Ni/Si-terminated NiSi(111) with adsorbed CH3N(CH2)CH2CH2N(CH3)CH3 by r2SCAN+rVV10//rev-vdW-DF2 (remark: the same calculation in rev-vdW-DF2 missed its lab check) -> formation energy (against CH4(g), NH3(g) and H2(g)) 4.75 eV